{"compound": "IrTl–Al2O3 interface", "method": "DFT-r2SCAN", "remark": "a learned potential made the glass", "vacuum work function of the electrode cleaved from the insulator [eV]": 3.61, "ideal work of separation with unrelaxed surfaces [J/m2]": 0.354}
{"compound": "CuZn–HfO2 interface", "method": "DFT-r2SCAN", "remark": "a learned potential made the glass", "vacuum work function of the electrode cleaved from the insulator [eV]": 4.21, "ideal work of separation with unrelaxed surfaces [J/m2]": 1.04}
{"compound": "AgCd on amorphous ZrO2", "method": "DFT-r2SCAN", "remark": "a learned potential made the glass", "vacuum work function of the electrode cleaved from the insulator [eV]": 3.97, "ideal work of separation with unrelaxed surfaces [J/m2]": 0.583}
{"compound": "Zn3Sn–HfO2 interface", "method": "DFT-r2SCAN", "remark": "a learned potential made the glass", "vacuum work function of the electrode cleaved from the insulator [eV]": 4.24, "ideal work of separation with unrelaxed surfaces [J/m2]": 0.758}
{"compound": "RhTi–HfO2 interface", "method": "DFT-r2SCAN", "remark": "a learned potential made the glass", "vacuum work function of the electrode cleaved from the insulator [eV]": 3.69, "ideal work of separation with unrelaxed surfaces [J/m2]": 3.00}
{"compound": "GaW–Al2O3 interface", "method": "DFT-r2SCAN", "remark": "a learned potential made the glass", "vacuum work function of the electrode cleaved from the insulator [eV]": 4.38, "ideal work of separation with unrelaxed surfaces [J/m2]": 0.664}
{"compound": "Ti3Ru–Al2O3 interface", "method": "DFT-r2SCAN", "remark": "a learned potential made the glass", "vacuum work function of the electrode cleaved from the insulator [eV]": 3.55, "ideal work of separation with unrelaxed surfaces [J/m2]": 3.79}
{"compound": "Pt3Ni–Al2O3 interface", "method": "DFT-r2SCAN", "remark": "a learned potential made the glass", "vacuum work function of the electrode cleaved from the insulator [eV]": 5.27, "ideal work of separation with unrelaxed surfaces [J/m2]": 1.39}
{"compound": "Pt3Ni–HfO2 interface", "method": "DFT-r2SCAN", "remark": "a learned potential made the glass", "vacuum work function of the electrode cleaved from the insulator [eV]": 5.16, "ideal work of separation with unrelaxed surfaces [J/m2]": 1.85}
{"compound": "Ir3W–ZrO2 interface", "method": "DFT-r2SCAN", "remark": "a learned potential made the glass", "vacuum work function of the electrode cleaved from the insulator [eV]": 4.88, "ideal work of separation with unrelaxed surfaces [J/m2]": 2.24}
{"compound": "NbRe–Al2O3 interface", "method": "DFT-r2SCAN", "remark": "a learned potential made the glass", "vacuum work function of the electrode cleaved from the insulator [eV]": 3.75, "ideal work of separation with unrelaxed surfaces [J/m2]": 2.86}
{"compound": "Pb3Cr–HfO2 interface", "method": "DFT-r2SCAN", "remark": "a learned potential made the glass", "vacuum work function of the electrode cleaved from the insulator [eV]": 3.89, "ideal work of separation with unrelaxed surfaces [J/m2]": 0.537}